DFT results

LAK on r2SCAN geometries run on amorphous oxide with a metal composition of In:Ga:Zn = 3:1:1, Zn atom (bonded to 5 O; to 4 O without the defect; 3.52 Å from the defect) at an O vacancy (charge +2; the missing O was bonded to 3 In; nearest metals In at 2.4 Å, In at 2.5 Å, In at 3.0 Å, Zn at 3.1 Å and In at 3.2 Å) (remark: such values missed their lab check; a learned potential made the glass) finished: quadrupole coupling C_Q of ⁶⁷Zn = 16.1 MHz
HSE06 on r2SCAN geometries run on amorphous In-Zn oxide (In:Zn = 1:2), Zn atom (neighbours O at 1.98, 1.99 and 2.01 Å; H at 1.76 Å; nearest metal Zn at 2.96 Å; 1.76 Å from the defect) at an O vacancy holding two H (charge +2; as one H on metal and a hydroxyl; the missing O was bonded to 1 In and 3 Zn; nearest metals Zn at 1.9 Å, Zn at 2.0 Å, In at 2.2 Å, Zn at 2.2 Å and Zn at 2.8 Å) (remark: such values missed their lab check; a learned potential made the glass) finished: quadrupole coupling C_Q of ⁶⁷Zn = -17.4 MHz, field-gradient asymmetry η = 0.67
HSE06 on r2SCAN geometries run on amorphous In-Zn-O with In:Zn = 1:5, Zn atom (bonded to 4 O; 3.96 Å from the defect) at an O vacancy (charge +2; the missing O was bonded to 3 In and 1 Zn; nearest metals In at 2.3 Å, In at 2.4 Å, In at 2.7 Å, Zn at 2.8 Å and Zn at 3.2 Å) (remark: such values missed their lab check; a learned potential made the glass) finished: quadrupole coupling C_Q of ⁶⁷Zn = 42.5 MHz
DFT-r2SCAN run on amorphous Ga-Zn-O with Ga:Zn = 1:5, Zn atom (bonded to 4 O; 2.83 Å from the defect) at interstitial H (charge -1; as a hydroxyl; nearest metals Ga at 2.4 Å, Zn at 2.6 Å, Zn at 2.7 Å, Zn at 2.8 Å and Zn at 2.8 Å) (remark: such values missed their lab check; a learned potential made the glass; metals trap two of the electrons, and in HSE06 such forms are almost never as stable as charge +1; includes a lasting rearrangement of the glass) finished: quadrupole coupling C_Q of ⁶⁷Zn = 25.7 MHz, field-gradient asymmetry η = 0.40
DFT-r2SCAN run on amorphous Ga-Zn-O with Ga:Zn = 1:2, Zn atom (bonded to 4 O; 3.44 Å from the defect) at interstitial H (charge +1; as a hydroxyl; nearest metals Ga at 2.4 Å, Zn at 2.5 Å, Zn at 2.6 Å, Zn at 2.8 Å and Ga at 2.9 Å) (remark: such values missed their lab check; a learned potential made the glass; includes a lasting rearrangement of the glass) finished: quadrupole coupling C_Q of ⁶⁷Zn = 45.4 MHz, field-gradient asymmetry η = 0.45
DFT-r2SCAN run on amorphous Ga-Zn-O with Ga:Zn = 2:1, Zn atom (bonded to 4 O at 1.90 to 1.97 Å), pristine structure from quench run 7 (remark: such values missed their lab check; a learned potential made the glass) finished: quadrupole coupling C_Q of ⁶⁷Zn = 16.1 MHz, field-gradient asymmetry η = 0.53
DFT-r2SCAN run on amorphous In-Zn oxide (In:Zn = 2:1), Zn atom (bonded to 4 O; 3.10 Å from the defect) at an O vacancy (charge +2; the missing O was bonded to 3 In; nearest metals In at 2.3 Å, In at 2.3 Å, In at 2.4 Å, Zn at 3.1 Å and In at 3.6 Å) (remark: such values missed their lab check; a learned potential made the glass) finished: quadrupole coupling C_Q of ⁶⁷Zn = 16.8 MHz, field-gradient asymmetry η = 0.81
LAK on r2SCAN geometries run on amorphous oxide with a metal composition of In:Ga:Zn = 2:1:3, Zn atom (bonded to 4 O; 3.97 Å from the defect) at an O vacancy holding one H (charge -1; as H on metal; the missing O was bonded to 2 In, 1 Ga and 1 Zn; nearest metals In at 1.8 Å, In at 2.2 Å, Ga at 2.4 Å, Zn at 2.8 Å and Zn at 3.4 Å) (remark: such values missed their lab check; a learned potential made the glass; it may ionize in a larger cell; metals trap two of the electrons, and in HSE06 such forms are almost never as stable as charge +1; includes a lasting rearrangement of the glass) finished: quadrupole coupling C_Q of ⁶⁷Zn = -21.4 MHz
DFT-r2SCAN run on amorphous In-Ga-Zn oxide (In:Ga:Zn = 5:1:6), Zn atom (bonded to 4 O; 3.84 Å from the defect) at two interstitial H from a split H2 (charge 0; as one H on metal and a hydroxyl; the metals nearest to either H are Zn at 1.7 Å, Zn at 1.8 Å, In at 2.7 Å, Zn at 2.7 Å and Zn at 2.7 Å) (remark: such values missed their lab check; a learned potential made the glass) finished: quadrupole coupling C_Q of ⁶⁷Zn = 21.5 MHz, field-gradient asymmetry η = 0.69
LAK on r2SCAN geometries run on amorphous Ga-Zn-O with Ga:Zn = 1:1, Zn atom (bonded to 4 O; 2.70 Å from the defect) at interstitial H (charge -1; as a hydroxyl; nearest metals Ga at 2.5 Å, Zn at 2.6 Å, Zn at 2.7 Å, Ga at 2.7 Å and Ga at 3.6 Å) (remark: such values missed their lab check; a learned potential made the glass; metals trap two of the electrons; includes a lasting rearrangement of the glass) finished: quadrupole coupling C_Q of ⁶⁷Zn = -18.3 MHz
DFT-r2SCAN run on amorphous In-Ga-Zn oxide (In:Ga:Zn = 2:3:1), Zn atom (bonded to 4 O; 3.89 Å from the defect) at interstitial H (charge -1; as a hydroxyl; nearest metals In at 2.6 Å, In at 2.7 Å, In at 2.7 Å, In at 2.8 Å and In at 2.9 Å) (remark: such values missed their lab check; a learned potential made the glass; it may ionize in a larger cell; metals trap two of the electrons, and in HSE06 such forms are almost never as stable as charge +1; includes a lasting rearrangement of the glass) finished: quadrupole coupling C_Q of ⁶⁷Zn = -19.3 MHz, field-gradient asymmetry η = 0.79
DFT-r2SCAN run on amorphous Ga-Zn oxide (Ga:Zn = 5:1), Zn atom (bonded to 3 O at 1.88 to 1.92 Å), defect-free, quenched sample 4 (remark: such values missed their lab check; a learned potential made the glass) finished: quadrupole coupling C_Q of ⁶⁷Zn = 49.3 MHz, field-gradient asymmetry η = 0.28
LAK on r2SCAN geometries run on amorphous In-Zn oxide (In:Zn = 1:3), Zn atom (bonded to 4 O; 2.24 Å from the defect) at interstitial H (charge -1; as a hydroxyl; nearest metals Zn at 2.2 Å, Zn at 2.4 Å, Zn at 2.5 Å, Zn at 2.5 Å and Zn at 2.6 Å) (remark: such values missed their lab check; a learned potential made the glass; it may ionize in a larger cell; metals trap two of the electrons, and in HSE06 such forms are almost never as stable as charge +1) finished: quadrupole coupling C_Q of ⁶⁷Zn = 38.9 MHz